formula & system & functional & remark & ionisation energy [eV] \\
\hline
LaLuGeI2 & 2D sheet, two layers, parallel, I over Lu & PBE+D3(BJ) & doubtful & 4.34 \\
Al2TeSe & 2D sheet, two layers, turned 180°, Se over Te & PBEsol+D3(BJ) & doubtful & 5.09 \\
InGaSSe & sheet, two layers, turned 180°, Se over Ga & DFT-LDA & - & 5.88 \\
WSe2 & 2D sheet, two layers, turned 180°, Se over a hollow & rev-vdW-DF2 & - & 5.29 \\
SnSSe & 2D sheet, two layers, turned 180°, Se over Se & r2SCAN+D3(BJ) & doubtful & 6.68 \\
Ga2TeSe & 2D sheet, two layers, parallel, Te over Ga & PBE+D3(BJ) & doubtful & 5.49 \\
Bi2Te3 & 2D sheet, two layers, turned 180°, Te over Te & r2SCAN+D3(BJ) & - & 5.31 \\
ScSbSe2Te & 2D sheet, two layers, parallel, Te over a deeper Se & DFT-LDA & doubtful & 4.10 \\
MoS2 & 2D sheet, two layers, turned 180°, S over Mo & vdW-DF-cx & - & 5.45 \\
Bi2Te2Se & 2D sheet, two layers, turned 180°, Te over Te & revPBE+D3(BJ) & - & 5.09 \\
InS & 2D sheet & vdW-DF-cx & - & 6.30 \\
MoTe2 & sheet, two layers, parallel, Te over Te & HSE & - & 5.20 \\